Computed values

At the MACE-MPA-0 (machine-learned potential) level, MgTi2C (R3m, no. 160) shows a frequency of the lowest Γ-point optical mode (negative values denote imaginary frequencies) of 97.28 1/cm.
At the r²SCAN+rVV10 level, WOCl4 (I4, no. 79) (under biaxial strain of -0.5% in the (001) plane) shows a frequency of the lowest Γ-point optical mode (negative values denote imaginary frequencies) of 88.11 1/cm.
According to PET-OMat-S (machine-learned potential), AuIn3As2Te2 (P-4m2, no. 115) (under 2 GPa pressure) has a frequency of the lowest Γ-point optical mode (negative values denote imaginary frequencies) of 19.24 1/cm.
According to HSE06+D3(BJ), Cu2VS4 (P-42m) has a frequency of the lowest Γ-point optical mode (negative values denote imaginary frequencies) of 71.83 1/cm.
According to r2SCAN, YInV2O8 (I-4) has a frequency of the lowest Γ-point optical mode (negative values denote imaginary frequencies) of 134.1 1/cm, an average high-frequency dielectric constant of 4.961, a long-wavelength refractive index n∞ averaged over polarisation directions of 2.227 and a refractive index difference ne − no of -0.115.
At the PET-MAD-S 1.6 (machine-learned potential) level, ordered In0.75Al0.25P0.25As0.75 (Pmm2, no. 25) (under 1 GPa pressure) shows a frequency of the lowest Γ-point optical mode (negative values denote imaginary frequencies) of 50.57 1/cm.
According to PBEsol, SrPb4Se2S3 (Immm, no. 71) has a frequency of the lowest Γ-point optical mode (negative values denote imaginary frequencies) of 31.99 1/cm.
According to HSE06, ZnAl2SiN4 (I-42m, no. 121) (fixed ZnAl2GeN4 cell) has a frequency of the lowest Γ-point optical mode (negative values denote imaginary frequencies) of 209.9 1/cm.
According to PET-OMat-S (machine-learned potential), NbMoCN (R3m, no. 160) (fixed NbZrCN cell) has a frequency of the lowest Γ-point optical mode (negative values denote imaginary frequencies) of 122.3 1/cm.
According to PBEsol, LaNi4Ge (Cmmm, no. 65) has a frequency of the lowest Γ-point optical mode (negative values denote imaginary frequencies) of 96.82 1/cm, a λe-ph of 0.370 and an electron mean free path at room temperature of 4.620 nm.
At the PBEsol level, NaIF2 (P63/mmc) shows a frequency of the lowest Γ-point optical mode (negative values denote imaginary frequencies) of -64.69 1/cm.
According to r2SCAN, Cu4SnP10 (R3m, no. 160) has a frequency of the lowest Γ-point optical mode (negative values denote imaginary frequencies) of 68.13 1/cm, a lattice thermal conductivity at room temperature, averaged over x, y and z of 2.410 W/mK, a phonon thermal conductivity perpendicular to the c-axis at room temperature of 2.249 W/mK, a κL,c(300 K) of 2.733 W/mK and a mean phonon thermal conductivity κph at room temperature, excluding phonon-isotope scattering of 2.435 W/mK.